RaCa$_7$W$_7$MoO$_{32}$ (C2) by r²SCANh -> ρ$_{calc}$ 6.14 g cm⁻³, decomposition energy (negative if stable) 24 meV per atom
ReSbO5 (P212121) by r²SCAN -> ρ$_{calc}$ 5.24 g cm⁻³, decomposition energy (negative if stable) 51 meV per atom, cohesive energy 5.07 eV atom⁻¹
AgCdSb$_2$Se$_3$S$_2$ (R3m) by r²SCAN+rVV10 -> ρ$_{calc}$ 5.48 g cm⁻³, decomposition energy (negative if stable) 128 meV per atom, cohesive energy 2.94 eV atom⁻¹, Fermi-level density of states 0.33 per eV per atom
CrSiTeO$_8$ (C222$_1$) by r²SCAN+rVV10 -> ρ$_{calc}$ 3.36 g cm⁻³, decomposition energy (negative if stable) 55 meV per atom, cohesive energy 4.85 eV atom⁻¹
HfTe (hafnium telluride) (P4/nmm) by r²SCAN+rVV10 -> ρ$_{calc}$ 10.27 g cm⁻³, decomposition energy (negative if stable) 12 meV per atom, cohesive energy 5.40 eV atom⁻¹, Fermi-level density of states 0.56 per eV per atom
Ti$_{20}$S$_{21}$ (titanium sulfide) (Imm2) by r²SCAN+rVV10 -> ρ$_{calc}$ 4.42 g cm⁻³, decomposition energy (negative if stable) 32 meV per atom, cohesive energy 5.64 eV atom⁻¹, Fermi-level density of states 0.17 per eV per atom
Y$_3$BiS$_6$ (yttrium bismuth sulfide) (Ia-3) by r²SCAN -> ρ$_{calc}$ 4.23 g cm⁻³, decomposition energy (negative if stable) 13 meV per atom, cohesive energy 5.14 eV atom⁻¹
CoPd$_2$As$_6$ (cobalt palladium arsenide) (Pbca) by r²SCAN -> ρ$_{calc}$ 7.69 g cm⁻³, decomposition energy (negative if stable) 45 meV per atom, cohesive energy 3.63 eV atom⁻¹, Fermi-level density of states 0.37 per eV per atom
Ba$_4$SrH$_4$(CN$_2$)$_3$ (P4/mbm) by r²SCAN -> ρ$_{calc}$ 4.10 g cm⁻³, decomposition energy (negative if stable) 19 meV per atom, cohesive energy 4.77 eV atom⁻¹
CsIn$_2$Te$_4$ (cesium indium telluride) (P-1) by r²SCAN+rVV10 -> ρ$_{calc}$ 4.57 g cm⁻³, cohesive energy 2.84 eV atom⁻¹
CuPdVO$_6$ (copper palladium vanadium oxide) (P4$_2$nm) by r²SCAN -> ρ$_{calc}$ 5.87 g cm⁻³, decomposition energy (negative if stable) 105 meV per atom, cohesive energy 4.50 eV atom⁻¹
TiO2 (P321) by GGA-PBEsol -> ρ$_{calc}$ 4.36 g cm⁻³, decomposition energy (negative if stable) 41 meV per atom [expt.: TiO2 (tetragonal 4/mmm): density 4250 kg/m³ (single crystal)]
W2N3 (P63/mcm) by r²SCAN -> ρ$_{calc}$ 12.63 g cm⁻³, decomposition energy (negative if stable) -117 meV per atom, cohesive energy 6.63 eV atom⁻¹, Fermi-level density of states 0.03 per eV per atom
Rb2LiVSe4 (Fddd) by r²SCAN+rVV10 -> ρ$_{calc}$ 3.75 g cm⁻³, decomposition energy (negative if stable) -16 meV per atom, cohesive energy 3.61 eV atom⁻¹
LiMg$_5$Ti$_{12}$O$_{30}$ (lithium magnesium titanium oxide) (Amm2) by r²SCAN -> ρ$_{calc}$ 3.60 g cm⁻³, decomposition energy (negative if stable) 31 meV per atom, cohesive energy 6.35 eV atom⁻¹
Ni$_5$Si$_3$ (nickel silicide) (Pbam) by r²SCAN -> ρ$_{calc}$ 7.36 g cm⁻³, decomposition energy (negative if stable) 52 meV per atom, cohesive energy 5.11 eV atom⁻¹, Fermi-level density of states 0.51 per eV per atom
ZnAl$_2$As$_2$Te (Cmc2$_1$) by r²SCAN -> ρ$_{calc}$ 4.45 g cm⁻³, decomposition energy (negative if stable) 42 meV per atom, cohesive energy 3.34 eV atom⁻¹
Sc$_2$Te$_3$ (scandium telluride) (C2/c) by r²SCAN -> ρ$_{calc}$ 5.18 g cm⁻³, decomposition energy (negative if stable) -50 meV per atom, cohesive energy 4.41 eV atom⁻¹ [expt.: Sc2Te3 (Sc2Te3 type, rhombohedral, R-3m): density 5.26 g/cm³ (298 K); Sc2Te3 (phase not stated): cohesive energy 4.38 eV per atom (heats of formation)]
CdSnAs$_2$ (cadmium tin arsenide) (Pbam) by r²SCAN+rVV10 -> ρ$_{calc}$ 5.66 g cm⁻³, decomposition energy (negative if stable) 60 meV per atom, cohesive energy 2.85 eV atom⁻¹ [expt.: CdSnAs2 (chalcopyrite, I-42d): density 5.72 g/cm³]
GeWO4 (Pnna) by r²SCAN -> ρ$_{calc}$ 6.75 g cm⁻³, decomposition energy (negative if stable) 77 meV per atom, cohesive energy 5.80 eV atom⁻¹
Mg$_6$ScZr$_5$N$_{12}$ (magnesium scandium zirconium nitride) (P2/c) by r²SCAN -> ρ$_{calc}$ 4.96 g cm⁻³, decomposition energy (negative if stable) 39 meV per atom, cohesive energy 5.72 eV atom⁻¹, Fermi-level density of states 0.23 per eV per atom
Ag47InS24 (Amm2) by r²SCANh -> ρ$_{calc}$ 6.68 g cm⁻³
GeNb$_4$S$_8$ (P6$_3$/mmc) by r²SCAN+rVV10 -> ρ$_{calc}$ 4.50 g cm⁻³, cohesive energy 5.45 eV atom⁻¹, Fermi-level density of states 0.368 per eV per atom [expt.: GeNb4S8 (6H-NbS2 sublattice, hexagonal): density 4.87 g/cm³ (calculated from lattice parameters, X-ray)]
Na$_2$NiSnO$_4$ (sodium nickel tin oxide) (P2/c) by r²SCAN+U -> ρ$_{calc}$ 5.32 g cm⁻³, decomposition energy (negative if stable) 1 meV per atom